[MACE-MPA-0 (machine-learned potential)] Co3Mn [P4/mmm]: E_form = 0.06 eV atom⁻¹
[rVV10] Li2TeI6 [R-3]: E_form = -0.98 eV atom⁻¹
[DFT (r2SCAN)] TaSrO3 [I4/mcm]: E_form = -3.15 eV atom⁻¹
[DFT-PBEsol] PdNb2S4 [C2/m]: E_form = -0.99 eV atom⁻¹
[hybrid DFT (HSE06)] magnesium tin nitride [R-3m]: E_form = -0.28 eV atom⁻¹
[SCAN+rVV10] CaMg2Ir [Cmcm] (remark: doubtful: it includes the strain energy of another functional's geometry): E_form = -0.42 eV atom⁻¹
[DFT (LDA)] 2H-silicon carbide, started as wurtzite: E_form = -0.27 eV atom⁻¹; vs experiment: SiC (3C, F-43m): formation enthalpy = -62.7 kJ/mol (298 K)
[vdW-DF-cx] Pb2Ge3HgTe6 [C2/m] (remark: doubtful: it includes the strain energy of another functional's geometry): E_form = -0.19 eV atom⁻¹
[TPSS] lanthanum lutetium oxide [Imma] (remark: doubtful: it includes the strain energy of another functional's geometry): E_form = -3.55 eV atom⁻¹
[SevenNet-0 (machine-learned potential)] ScCoY3S7 [P6_3]: E_form = -1.64 eV atom⁻¹
[DFT (r2SCAN)] Ag2ZnSnS4 [P-42c]: E_form = -0.49 eV atom⁻¹
[DFT (r2SCAN)] PtLiRbF6 [P-31c]: E_form = -2.34 eV atom⁻¹